DFT results

compound, space group, theory, result
NiIr5, Pmmn, r2SCAN, largest spin moment within a sphere 0.30 μB
Y5InSi2, I4/mcm, r2SCAN, "electrons per atom (filled shells, Y 4d) 2.0; band centre from the Fermi level (filled shells, Y 4d) -1.87 eV; electrons per atom (filled shells, In 5s) 1.2; band centre from the Fermi level (filled shells, In 5s) -5.79 eV; electrons per atom (filled shells, In 5p) 2.8; band centre from the Fermi level (filled shells, In 5p) -1.51 eV"